DFT results

ligand-exchange pathway from Sn(C₂H₅)(CH₃)₃ + Zn(C₂H₅)₂ to Sn(C₂H₅)₂(CH₃)₂ + Zn(C₂H₅)(CH₃) in the gas phase; ωB97M-V//ωB97X-D3(BJ) (remark: not checked against measurements); activation enthalpy at 298 K (from separated reactants, singlet path): 126.7 kJ/mol
Mo(110), with half a layer of O in threefold hollows (2×1), one impact of a neutral 25 eV Ar atom, incident along the normal, on a line that passes 0.97 Å from Mo 0.1 Å below the top and 1.70 Å from Mo at the top, slab at 0 K, at the moment of the greatest force on the projectile; PBEsol on r2SCAN geometries (remark: not checked against measurements; one trajectory, not a mean); potential energy (relative to the slab at rest and the projectile far away): 14.09 eV